Compound & Case & Method & Remark & Quadrupole coupling C_Q of ¹⁷O [MHz] \\
\hline
InGaZnO$_{4}$ (amorphous, quench rate = 270 K/ps) & O atom (bonded to 1 In, 1 Ga and 1 Zn; to 2 In, 1 Ga and 1 Zn without the defect; 3.40 Å from the defect) at interstitial H (charge -1; as H on metal; nearest metals In at 1.9 Å, In at 1.9 Å, Zn at 2.9 Å, Ga at 3.1 Å and Zn at 3.7 Å) & HSE06 on r2SCAN geometries & such values missed their lab check; a learned potential made the glass; usually not the lowest form at this charge & 2.75 \\